{"formula": "Ti2NiN", "sg": "Cmcm", "xc": "r²SCAN", "absorptive part of the interband relative permittivity at 0.5 eV": 71, "absorptive part of the interband relative permittivity at 0.75 eV": 36, "absorptive part of the interband relative permittivity at 1 eV": 27, "absorptive part of the interband relative permittivity at 1.25 eV": 24, "absorptive part of the interband relative permittivity at 1.5 eV": 27, "absorptive part of the interband relative permittivity at 2 eV": 23}
{"formula": "La2RuAgN", "sg": "P4/mmm", "xc": "r²SCAN", "absorptive part of the interband relative permittivity at 0.5 eV": 48, "absorptive part of the interband relative permittivity at 0.75 eV": 26, "absorptive part of the interband relative permittivity at 1 eV": 24, "absorptive part of the interband relative permittivity at 1.25 eV": 24, "absorptive part of the interband relative permittivity at 1.5 eV": 20, "absorptive part of the interband relative permittivity at 2 eV": 19}
{"formula": "ScNiSn3", "sg": "Cmmm", "xc": "r²SCAN", "absorptive part of the interband relative permittivity at 0.5 eV": 32, "absorptive part of the interband relative permittivity at 0.75 eV": 21, "absorptive part of the interband relative permittivity at 1 eV": 33, "absorptive part of the interband relative permittivity at 1.25 eV": 35, "absorptive part of the interband relative permittivity at 1.5 eV": 33, "absorptive part of the interband relative permittivity at 2 eV": 25}
{"formula": "Hf2ZnAs", "sg": "P21/m", "xc": "r²SCAN", "absorptive part of the interband relative permittivity at 3 eV": 15, "absorptive part of the interband relative permittivity at 5 eV": 11}
{"formula": "PtAu2Ga2Sn2", "sg": "C2/m", "xc": "r²SCAN", "absorptive part of the interband relative permittivity at 3 eV": 13, "absorptive part of the interband relative permittivity at 5 eV": 5.0}
{"formula": "ScZr3", "sg": "Imm2", "xc": "r²SCAN", "absorptive part of the interband relative permittivity at 3 eV": 15, "absorptive part of the interband relative permittivity at 5 eV": 7.3}
{"formula": "Sc2AgZn3", "sg": "Pmm2", "xc": "r²SCAN", "absorptive part of the interband relative permittivity at 0.5 eV": 72, "absorptive part of the interband relative permittivity at 0.75 eV": 48, "absorptive part of the interband relative permittivity at 1 eV": 27, "absorptive part of the interband relative permittivity at 1.25 eV": 24, "absorptive part of the interband relative permittivity at 1.5 eV": 18, "absorptive part of the interband relative permittivity at 2 eV": 10}
{"formula": "La2ScPd9", "sg": "P4/mmm", "xc": "r²SCAN", "absorptive part of the interband relative permittivity at 3 eV": 18, "absorptive part of the interband relative permittivity at 5 eV": 11}
{"formula": "CaMnNiP2", "sg": "I-4m2", "xc": "r²SCAN", "absorptive part of the interband relative permittivity at 0.5 eV": 26, "absorptive part of the interband relative permittivity at 0.75 eV": 23, "absorptive part of the interband relative permittivity at 1 eV": 18, "absorptive part of the interband relative permittivity at 1.25 eV": 21, "absorptive part of the interband relative permittivity at 1.5 eV": 17, "absorptive part of the interband relative permittivity at 2 eV": 12}
{"formula": "Zr2CoAg", "sg": "P4/mmm", "xc": "r²SCAN", "absorptive part of the interband relative permittivity at 3 eV": 13, "absorptive part of the interband relative permittivity at 5 eV": 8.1}
{"formula": "HfCu2", "sg": "I4/mmm", "xc": "r²SCAN", "absorptive part of the interband relative permittivity at 3 eV": 12, "absorptive part of the interband relative permittivity at 5 eV": 12}
{"formula": "Nb2RuPd", "sg": "P4/mmm", "xc": "r²SCAN", "absorptive part of the interband relative permittivity at 0.5 eV": 65, "absorptive part of the interband relative permittivity at 0.75 eV": 64, "absorptive part of the interband relative permittivity at 1 eV": 54, "absorptive part of the interband relative permittivity at 1.25 eV": 42, "absorptive part of the interband relative permittivity at 1.5 eV": 39, "absorptive part of the interband relative permittivity at 2 eV": 36}
{"formula": "Rh3Zn2Sn", "sg": "P-3m1", "xc": "r²SCAN", "absorptive part of the interband relative permittivity at 0.5 eV": 20, "absorptive part of the interband relative permittivity at 0.75 eV": 17, "absorptive part of the interband relative permittivity at 1 eV": 19, "absorptive part of the interband relative permittivity at 1.25 eV": 23, "absorptive part of the interband relative permittivity at 1.5 eV": 21, "absorptive part of the interband relative permittivity at 2 eV": 19}
{"formula": "Sr3MgO", "sg": "Pm-3m", "xc": "r²SCAN+rVV10", "absorptive part of the interband relative permittivity at 0.5 eV": 37, "absorptive part of the interband relative permittivity at 0.75 eV": 15, "absorptive part of the interband relative permittivity at 1 eV": 7.8, "absorptive part of the interband relative permittivity at 1.25 eV": 6.9, "absorptive part of the interband relative permittivity at 1.5 eV": 6.5, "absorptive part of the interband relative permittivity at 2 eV": 7.6}
{"formula": "Sc3AsOS", "sg": "P21/m", "xc": "r²SCAN", "absorptive part of the interband relative permittivity at 3 eV": 6.6, "absorptive part of the interband relative permittivity at 5 eV": 7.4}
{"formula": "LiCeNi4", "sg": "F-43m", "xc": "r²SCAN", "absorptive part of the interband relative permittivity at 3 eV": 16, "absorptive part of the interband relative permittivity at 5 eV": 8.0}
{"formula": "ScZr2As2", "sg": "P4/mbm", "xc": "r²SCAN", "absorptive part of the interband relative permittivity at 3 eV": 14, "absorptive part of the interband relative permittivity at 5 eV": 10}
{"formula": "CaAu10Al2", "sg": "Fmmm", "xc": "r²SCAN", "absorptive part of the interband relative permittivity at 0.5 eV": 103, "absorptive part of the interband relative permittivity at 0.75 eV": 77, "absorptive part of the interband relative permittivity at 1 eV": 56, "absorptive part of the interband relative permittivity at 1.25 eV": 35, "absorptive part of the interband relative permittivity at 1.5 eV": 24, "absorptive part of the interband relative permittivity at 2 eV": 15}
{"formula": "TiRh3Zn2", "sg": "Cmmm", "xc": "r²SCAN", "absorptive part of the interband relative permittivity at 0.5 eV": 44, "absorptive part of the interband relative permittivity at 0.75 eV": 41, "absorptive part of the interband relative permittivity at 1 eV": 37, "absorptive part of the interband relative permittivity at 1.25 eV": 26, "absorptive part of the interband relative permittivity at 1.5 eV": 21, "absorptive part of the interband relative permittivity at 2 eV": 21}
{"formula": "SrRhAl5", "sg": "P4/mmm", "xc": "r²SCAN", "absorptive part of the interband relative permittivity at 3 eV": 12, "absorptive part of the interband relative permittivity at 5 eV": 8.1}
{"formula": "Pd6BiSe2", "sg": "I4mm", "xc": "r²SCAN", "absorptive part of the interband relative permittivity at 3 eV": 7.8, "absorptive part of the interband relative permittivity at 5 eV": 5.3}
{"formula": "LaAu2Bi", "sg": "P63/mmc", "xc": "r²SCAN+rVV10", "absorptive part of the interband relative permittivity at 0.5 eV": 57, "absorptive part of the interband relative permittivity at 0.75 eV": 51, "absorptive part of the interband relative permittivity at 1 eV": 36, "absorptive part of the interband relative permittivity at 1.25 eV": 28, "absorptive part of the interband relative permittivity at 1.5 eV": 26, "absorptive part of the interband relative permittivity at 2 eV": 17}
{"formula": "Ta2AuAl3", "sg": "P63/mmc", "xc": "r²SCAN", "absorptive part of the interband relative permittivity at 3 eV": 16, "absorptive part of the interband relative permittivity at 5 eV": 11}
{"formula": "WNiP8", "sg": "P-31c", "xc": "r²SCAN", "absorptive part of the interband relative permittivity at 0.5 eV": 22, "absorptive part of the interband relative permittivity at 0.75 eV": 23, "absorptive part of the interband relative permittivity at 1 eV": 34, "absorptive part of the interband relative permittivity at 1.25 eV": 28, "absorptive part of the interband relative permittivity at 1.5 eV": 33, "absorptive part of the interband relative permittivity at 2 eV": 22}